First-principles data

Calculations on rhombohedral Ag4CuBr5 (R3m) with r²SCAN yield a hole mass (harmonic mean over directions) of 1.107 m_e.